1. aluminum nitride (Pa-3, No. 205): PBEsol (remark: doubtful: it includes the strain energy of another functional's geometry) ΔE relative to the WZ phase 398.8 meV/atom